Simulation summary

When ScSbO4 (space group Cmmm) ((010) in-plane biaxial strain of -2%) is calculated with r2SCAN0, the calculated band gap is 5.0 eV. We ran LAK on ordered Rb0.5K0.5Ba0.5Sr0.5Br3 (space group R3) (same cell size and shape as RbKBaSrI6) and found that its calculated band gap is 4.5 eV. When KLaO2 (space group P63/mmc) is calculated with RS-DDH, the calculated band gap is 6.3 eV. We ran HSE on ZnInAlTe4 (space group I-4) and found that its calculated band gap is 1.9 eV.